DFT results

compound & symmetry & system & functional & remark & result \\
\hline
monoclinic AlB3N3P & Cm & (001) plane strained biaxially by +3%, remaining dimensions unchanged & PBEsol & doubtful & electron effective mass 0.84 m_e \\
rhombohedral Li2AuZnCd4 intermetallic & R3m & - & PET-OMAD-S (machine-learned potential) & - & elastic constant C11 106.9 GPa; elastic constant C12 43.64 GPa; elastic constant C13 29.91 GPa; elastic constant C33 109.8 GPa; elastic constant C44 13.66 GPa \\